## F<sub>9</sub>PaXe (space group P-1)
r²SCAN+D4 results
net magnetic moment μ: 0.00 Bohr magnetons per atom

## CIr<sub>3</sub>Li<sub>4</sub>Sn (space group P6<sub>3</sub>)
r2SCAN results
net magnetic moment μ: 0.00 Bohr magnetons per atom

## AlB<sub>4</sub>CrMn<sub>2</sub> (space group Pmmm)
PBEsol results
net magnetic moment μ: 0.00 Bohr magnetons per atom

## LuB12 (space group Fm-3m)
PBE results
net magnetic moment μ: 0.00 Bohr magnetons per atom

## Cs<sub>2</sub>Hg<sub>3</sub>Li<sub>2</sub>S<sub>5</sub> (space group Cm)
r²SCAN+rVV10 results
net magnetic moment μ: 0.00 Bohr magnetons per atom

## TlYb<sub>3</sub> (space group Pm-3m)
r2SCAN results
net magnetic moment μ: 0.18 Bohr magnetons per atom

## Fe<sub>2</sub>KO<sub>4</sub> (space group R-3)
r2SCAN results
net magnetic moment μ: 0.13 Bohr magnetons per atom

## YIrSi (space group Pnma)
PBE results
net magnetic moment μ: 0.00 Bohr magnetons per atom